Calculated properties

PET-MAD-S 1.6 (machine-learned potential) predicts that Al4GaN5 [R3m] (+1.6% biaxial strain in the (0001) plane, other dimensions held) has an energy relative to the unstrained structure of 8.168 meV/atom and a mean biaxial stress (tension positive) of 7.552 GPa.
vdW-DF-C09 predicts that the niobium sulfide NbS2 [P-3m1] has a lowest ω_opt(Γ) (< 0 if imaginary) of 228.3 cm⁻¹.